Calculated properties

orthorhombic MnTiSb(010) surface in Pnma, 7.6 Å thick layer
functional: PBEsol+DMFT
largest lasting moment of a d shell in the paramagnet: 3.585 μB
largest instantaneous moment of a d shell: 3.709 μB

orthorhombic GeSi3 in Pmmn, neutral Si on the Ge site (SiGe), 32-site supercell, μ_Si at the Si-rich limit
functional: DFT-PBEsol
formation energy: 0.01 eV